compound & symmetry & case & theory & remark & result \\
\hline
MgNiSi2O6 & C2/c & - & r2SCAN+U & - & effective electron mass in the b direction 5.3 mₑ; m$_{e}$* (15° from [10$\bar{1}$]) 33 mₑ; m$_{e}$* (20° from [101]) 48 mₑ \\
cubic intermetallic Y$_{4}$Ir$_{7}$Sn$_{6}$ & No. 229 & - & DFT-r2SCAN & - & closest Ir–Sn contact distance 2.71 Å; closest Y–Ir contact distance 3.09 Å \\
monoclinic bismuth zinc fluoride (BiZnF$_{5}$) & No. 15 & - & DFT-r2SCAN & - & hydrostatic bulk modulus 82.7 GPa \\
monoclinic lithium nickel rhodium oxide (Li$_{2}$Ni$_{3}$RhO$_{8}$) & No. 12 & - & r2SCAN+U & - & average Bader charge of Li 0.90 e; average Bader charge of Ni 1.48 e; average Bader charge of Rh 1.61 e; average Bader charge of O -0.98 e \\
hexagonal strontium copper arsenide (SrCuAs) & No. 194 & - & DFT-r2SCAN & - & abs(C$_{Q}$) for Cu 57.5 MHz; position of the highest-frequency peak in the copper NQR spectrum 28.8 MHz; V$_{zz}$(As) -4.30 ×10²¹ V/m²; As quadrupolar asymmetry parameter η$_{Q}$ 0.00; abs(C$_{Q}$) for As 32.3 MHz; position of the highest-frequency peak in the arsenic NQR spectrum 16.2 MHz \\
GdNiCuSi2 & I-4m2 & - & DFT-r2SCAN & - & V$_{zz}$(Si) 1.82 ×10²¹ V/m²; Si quadrupolar asymmetry parameter η$_{Q}$ 0.52 \\
trigonal AgKO$_{4}$S & No. 159 & - & DFT-r2SCAN & - & K 3p orbital occupancy per atom 6.0; potassium 3p band centre (filled states only, valence band top at zero) -12.03 eV; Ag 4d orbital occupancy per atom 9.9; silver 4d band centre (filled states only, valence band top at zero) -1.23 eV; S 3p orbital occupancy per atom 1.2; sulfur 3p band centre (filled states only, valence band top at zero) -6.77 eV \\
tetragonal AlAu$_{2}$InPd$_{2}$Ti$_{2}$ & No. 115 & - & DFT-r2SCAN & - & average QTAIM atomic volume of Ti 10.3 Å3; average QTAIM atomic volume of Pd 20.2 Å3; average QTAIM atomic volume of Au 23.0 Å3; average QTAIM atomic volume of In 17.1 Å3; average QTAIM atomic volume of Al 7.3 Å3 \\
monoclinic scandium iron tin silicide (Sc$_{2}$FeSnSi) & No. 12 & - & DFT-r2SCAN & - & plasma frequency ω$_{p}$ 1.30 eV; rms Fermi velocity ⟨v_F²⟩^(1/2) 1.56 ×10⁵ m/s; ρ$_{0λ}$ product 49.1 ×10⁻¹⁶ Ω m²; minimum plasma frequency 1.27 eV; largest principal plasma frequency 1.35 eV; resistivity scaling figure of merit ρλ for the best axis 45.9 ×10⁻¹⁶ Ω m² \\
trigonal intermetallic Au$_{2}$ZnGa$_{2}$ & No. 164 & - & DFT-r2SCAN & - & average QTAIM atomic volume of Au 22.7 Å3; average QTAIM atomic volume of Zn 13.4 Å3; average QTAIM atomic volume of Ga 15.1 Å3 \\
orthorhombic tungsten oxide (W$_{3}$O$_{8}$) & No. 65 & - & r2SCAN+U & - & logarithmic volume derivative of the magnetic moment 1.06; hydrostatic bulk modulus 286 GPa \\
NbFeNiAl & F-43m & - & DFT-r2SCAN & - & N(E$_{F}$) 0.18 per eV per atom \\
triclinic NNbO & No. 1 & - & DFT-r2SCAN & - & stiffness matrix element C$_{24}$ -1.5 GPa; stiffness matrix element C$_{25}$ -2.8 GPa; stiffness matrix element C$_{26}$ 25.8 GPa; stiffness matrix element C$_{34}$ -5.1 GPa; stiffness matrix element C$_{35}$ -2.2 GPa; stiffness matrix element C$_{36}$ 4.5 GPa \\
hexagonal strontium zinc silicide (Sr$_{2}$Zn$_{6}$Si$_{3}$) & No. 189 & - & DFT-r2SCAN & metallic, and in good metals electrons carry most of the heat & K/G 1.38; speed of longitudinal sound waves 5.10 km s⁻¹; transverse speed of sound 3.10 km s⁻¹; average sound velocity 3.43 km s⁻¹; θ$_{D}$ 381 K; minimum phonon thermal conductivity 0.88 W m⁻¹ K⁻¹ \\
orthorhombic copper nickel chromium oxide (CuNiCrO$_{4}$) & No. 74 & - & r2SCAN+U & - & Cu 3d orbital occupancy per atom 9.2; occupied Cu 3d band center relative to the Fermi level -3.50 eV; Ni 3d orbital occupancy per atom 8.1; occupied Ni 3d band center relative to the Fermi level -3.43 eV; Cr 3d orbital occupancy per atom 4.0; occupied Cr 3d band center relative to the Fermi level -2.70 eV \\
monoclinic GaO$_{4}$P & No. 9 & - & DFT-r2SCAN & - & K$_{0}$ 40 GPa \\
Sr2NpZrO6 & C2/m & - & r2SCAN+U & - & net magnetization 0.00 μ_B/atom \\
triclinic AuF$_{6}$Sb & No. 2 & - & DFT-r2SCAN & - & volume per atom 16.4 Å3/atom \\
SnTl$_{2}$SeS & P2$_{1}$/m, No. 11 & - & r2SCAN+rVV10 & - & abs(C$_{Q}$) for S 11.3 MHz; position of the highest-frequency peak in the sulfur NQR spectrum 5.64 MHz \\
orthorhombic gold silicide (Au$_{3}$Si) & No. 59 & - & DFT-r2SCAN & - & perceptual lightness L* 86; a* coordinate in CIELAB color space 0.00; colour coordinate b* 6; chroma (C*$_{ab}$) 6 \\
moctezumite (O$_{8}$PbTe$_{2}$U) & - & - & r2SCAN+rVV10 shifted to the HSE06 gap & - & principal refractive index at 589 nm (axis inclined 19° to c) 2.16; index of refraction along b at a wavelength of 589 nm 2.26; refractive index at 589 nm in a direction 24° from the a axis 2.29 \\
TlGaF4 & C2/c & - & DFT-HSE06 & - & calculated smallest valence-to-conduction band separation at the same k-point 5.33 eV; calculated band gap in the presence of spin-orbit coupling 5.22 eV; calculated minimum vertical band gap in the presence of SOC 5.22 eV \\
tetragonal indium hafnium iridium oxide (InHfIrO$_{6}$) & No. 102 & Ir-193 Moessbauer spectrometry & DFT-r2SCAN & - & iridium isomer shift referenced to metallic iridium -0.16 mm/s \\
orthorhombic intermetallic MgZr$_{2}$In$_{5}$ & No. 55 & - & DFT-r2SCAN & - & N(E$_{F}$) 0.34 per eV per atom \\